PtAl (P213), free-standing 1.22 nm thick (100) film, 10 atomic layers, both faces Al/Pt-terminated and cut 0.92 Å above the next Al/Pt layer, with 4.2 F atoms/nm² adsorbed in an ordered layer on the top face | r²SCAN (remark: this method missed its lab check on elements' work functions) | average work function of the top and bottom surfaces: 5.61 eV
clean NbN(100) slab, 0.78 nm² cell | rev-vdW-DF2//r2SCAN+rVV10 | φ: 3.56 eV
TiAl (P4/mmm), free-standing 1.01 nm diameter [100] nanowire, indices of the four-atom cell, 20 atoms per repeat, as Al10Ti10 | RPBE on rescaled r2SCAN geometries (remark: this method missed its lab check on elements' work functions) | electron work function: 3.46 eV
initially bare Si-Co-Si-trilayer-terminated CoSi2(111) after adsorption of 8.2 Br per nm², 1.10 nm² cell | r2SCAN+rVV10 | φ: 5.58 eV | change in surface work function compared with the surface before modification: 0.24 eV
Ag(111) surface carrying 4.6 adsorbed fluorine atoms per nm², with no termination before adsorption, 0.86 nm² cell | rev-vdW-DF2//r2SCAN+rVV10 (remark: r2SCAN+rVV10 missed its lab check on level shifts) | φ: 6.16 eV | change in surface work function compared with the surface before modification: 1.42 eV
OsSi (Pm-3m, #221), unsupported (111) film with a thickness of 1.1 nm, made, 13 atomic layers, both faces Si-terminated | r²SCAN (remark: this method missed its lab check on elements' work functions) | electron work function: 5.25 eV
initially bare Nb(110), after adsorbing 26.1 O per nm², 0.92 nm² cell | r2SCAN+rVV10 (remark: a rebuilt layer, which a real surface needn't reach; this method missed its lab check on level shifts) | φ: 4.73 eV | change in surface work function compared with the surface before modification: 0.04 eV
Ru(10-10) surface carrying 1.1 adsorbed iodine atoms per nm², with no termination before adsorption, 0.92 nm² cell | RPBE//r2SCAN+rVV10 (remark: r2SCAN+rVV10 missed its lab check on level shifts; r2SCAN+rVV10's magnetism here may be an artefact) | φ: 4.58 eV | change in surface work function compared with the surface before modification: 0.01 eV
Rh(111) surface carrying 4.0 adsorbed oxygen atoms per nm², with no termination before adsorption, 0.75 nm² cell | r2SCAN+rVV10 (remark: r2SCAN+rVV10's magnetism here may be an artefact; this method missed its lab check on level shifts) | φ: 5.75 eV | change in surface work function compared with the surface before modification: 0.51 eV
PtAl2 (Fm-3m), free-standing 1.25 nm thick (110) film, 6 atomic layers | r²SCAN (remark: this method missed its lab check on elements' work functions) | electron work function: 4.61 eV
Mo3Si (Pm-3n, #223), unsupported (100) film with a thickness of 1.16 nm, made, 9 atomic layers, both faces Mo/Si-terminated | r²SCAN (remark: this method missed its lab check on elements' work functions) | electron work function: 4.60 eV
HfSi2 (Cmcm, #63), unsupported (110) film with a thickness of 0.83 nm, made, 14 atomic layers, both faces Si-terminated and cut 0.38 Å above the next Si layer | PBEsol on rescaled r2SCAN geometries (remark: this method missed its lab check on elements' work functions) | electron work function: 5.03 eV